compound  space group  case  method  remark  result
Ba1 O4 Sr3  Pm-3m, no. 221  -  r2SCAN meta-GGA  -  modulus of elasticity in shear 52 GPa; Young's modulus 130 GPa
Cd1 K2 O4 Si1  Pca2_1, no. 29  -  r2SCAN meta-GGA  -  E_form -2.22 eV/atom
alpha-Zr  P63/mmc  -  r2SCAN meta-GGA  -  line resistivity at 8 nm linewidth and 300 K (square cross-section, r2SCAN with any spin-orbit coupling correction) 53.7 micro-ohm cm; τ_Drude(300 K) 7.0 fs; ρph(77 K) from Ziman's formula (r2SCAN, with any SOC correction) 7.96 micro-ohm cm; Drude plasma frequency calculated with r2SCAN 4.06 eV; r2SCAN phonon-limited temperature coefficient of resistivity α at 300 K with any correction for spin-orbit coupling 0.350 % per K; ratio of worst-direction to best-direction resistivity in r2SCAN, after any SOC correction 1.17
Fe1 Na1 O4 Sn1  Pnma, no. 62  -  r2SCAN+U  -  E_form -1.85 eV/atom
Sr3TeO6  P21/c  -  r2SCAN meta-GGA  -  magnetization M 0.00 μB per atom
Cu3 Se1 Te3 V1  R3m, no. 160  -  HSE06 hybrid DFT  -  magnetization M 0.00 μB per atom
Ac1 Hg6  P4/mmm, no. 123  -  r2SCAN meta-GGA  -  E_form -0.28 eV/atom
Co1 Tc1 Ti2  Fm-3m, no. 225  -  r2SCAN+DMFT at 600 K with a fixed double counting  -  resistivity change with the assumed scattering rate scaled by 0.1 87 %
Li4Zn3In  P-4m2  -  r2SCAN meta-GGA  -  B0 46 GPa
Cs4 O5 Sb2  Cm, no. 8  -  r2SCAN+rVV10  -  volume per atom 26.4 Å^3/atom
Nb5 Ti1  Cmmm, no. 65  -  r2SCAN meta-GGA  -  modulus of elasticity in shear 30 GPa; Young's modulus 86 GPa
Al1 Hf4 N3  P6_3/mmc, no. 194  -  DFT (PBEsol)  -  crystal density 12.13 g/cm3; decomposition energy (negative if stable) -2 meV atom⁻¹; N(EF) 0.23 per eV per atom
Al2 Ca1 P2  P6_3/mmc, no. 194  -  G0W0 from r2SCAN  -  calculated direct bandgap Eg,dir (G0W0 with SOC) 2.73 eV; calculated offset of the smallest direct gap above the band gap in G0W0 with SOC 1.50 eV
defect chalcopyrite HgIn2Te4  -  -  HSE06 with spin-orbit coupling where it matters, at 300 K  -  conduction-band DOS effective mass from HSE06 0.11 m0
O19 Sr7 W4  C2/m, no. 12  -  r2SCAN+rVV10  -  magnetization M 0.00 μB per atom
Cs1 S4 Sb2  P-1, no. 2  -  r2SCAN+rVV10  -  calculated Kane parameter Ep for the transition across the lowest direct bandgap 0.13 eV
Ca2 Cu2 Sn3  Cmcm, no. 63  -  r2SCAN meta-GGA  -  modulus of elasticity in shear 37 GPa; Young's modulus 93 GPa
Sb2OSe2  C2/m  -  r2SCAN+rVV10  -  crystal density 5.77 g/cm3; decomposition energy (negative if stable) 6 meV atom⁻¹; crystal binding energy relative to isolated atoms 3.42 eV/atom
Ba4 O6 Zr1  R-3c, no. 167  -  r2SCAN0  -  total (electronic + ionic) dielectric constant 23.5
C2 W1 Y1  Pnma, no. 62  (001) face  r2SCAN meta-GGA  -  WF 4.40 eV
2H-SnS2  -  -  r2SCAN+rVV10  -  electron DOS mass 1.73 m0; DOS effective mass md* for holes 5.68 m0; minimum CB to CB+1 separation ΔE_min around the CBM 3.21 eV; lightest principal electron mass 0.37 m0; maximum directional electron effective mass 0.93 m0; energy of the lowest opposite-spin conduction state above the conduction band minimum 0.00 eV
Cs4 P2 Zn1  R-3m, no. 166  -  Boltzmann equation in r2SCAN+U  -  relative contribution of phonon coherences to the lattice thermal conductivity at 300 K (BTE, r2SCAN+U) 12.57 %; lattice thermal conductivity anisotropy κ_max/κ_min at 300 K (r2SCAN+U, BTE) 1.17; κ_lat along the lowest-conductivity axis (T = 300 K, BTE, r²SCAN+U) 0.54 W/m·K; mean fractional linewidth ⟨Γ/ω⟩ at T = 300 K from the r2SCAN+U phonon Boltzmann equation 5.45 %; r2SCAN+U BTE lattice thermal conductivity κ_lat at 300 K, averaged over x, y and z 0.60 W/m·K
As2 Sc5  C2/c, no. 15  -  r2SCAN meta-GGA  the magnetic order is undecided  maximum local magnetic moment 0.23 Bohr magnetons; Js 0.11 T; unsigned degree of spin polarisation at EF 4 %
Cl2 Cs1 K1 O8  R-3m, no. 166  (10-11) face  r2SCAN meta-GGA  -  surface formation energy 0.20 J/m^2